DFT results

ωB97M-V/SMD//B3LYP-D4 gives the first transition state (TS1) for HF2⁻ attack on WO2(OH)-OWO2OH (a cluster representing WO3) leading to W–O bond rupture in water (1 further explicit water, etchant at 1 mol/L, a path on which the metal first binds the new group; at this point: W-F forms and H transfer) (remark: the vibrations don't confirm a saddle) a bond order (Wiberg) of the W–O linkage to the departing fragment of 0.65, an IAO partial charge of the central W of 2.07 e, a partial charge on the leaving oxygen from intrinsic atomic orbital analysis of -0.83 e and a Wiberg bond order (WBO) of the forming tungsten–fluorine bond of 0.07.
ωB97M-V/SMD//B3LYP-D4 gives the WO3 model cluster WO2(OH)-OWO2OH at the second transition state of its tungsten–oxygen bond scission by HF in aqueous medium (2 further explicit waters, etchant at 1 mol/L, a path on which the metal first binds the new group; at this point: 2 H transfers) a bond order (Wiberg) of the W–O linkage to the departing fragment of 0.22, an IAO partial charge of the central W of 2.10 e and a partial charge on the leaving oxygen from intrinsic atomic orbital analysis of -0.83 e.